Computed values

Calculations on a free-standing 0.58 nm diameter [10-10] nanowire of TaSi2 (space group P6222) (15 atoms per repeat, as Ta5Si10, in a competing spin state with moments of up to 0.04 μB that sum to 0.18 μB) with r²SCAN (remark: not checked against measurements; partly reconstructed from the ideal cut; another spin state competes) yield a Sharvin conductance per unit area for current along the wire axis at 300 K of 0.483 ×10¹⁵ S/m².